Crystal; Symmetry; Functional; Volume-normalized absorption cross section of a small nanosphere in water (400–700 nm) [μm²/μm³]; Volume-normalized absorption cross section of a small nanosphere in water (700–1350 nm) [μm²/μm³]
Hf4AgAuN2; Amm2; r2SCAN; 17; 4.6
Ca₃Au₄Zn₄; Immm, no. 71; r2SCAN; 26; 4.2
Sr2CaAu4Ga3; P-4m2; r2SCAN; 24; 5.5
Ag₈Zn₂Sn; P2/m, no. 10; r2SCAN; 20; 3.0